Computed values

Calculations on monoclinic AlGaS$_{3}$ [Cc] (+0.5% uniaxial deformation along [001]) with r²SCAN yield a longest distance from S to its first shell of neighbours of 2.333 Å and a mean transverse strain of -0.129 %.

Calculations on triclinic InPS$_{3}$Se [P1] with r²SCAN yield a longest distance from S to its first shell of neighbours of 2.052 Å.

With r²SCAN, we obtain for MgCu2SiS2Se2 [Fmm2] a longest distance from S to its first shell of neighbours of 2.482 Å.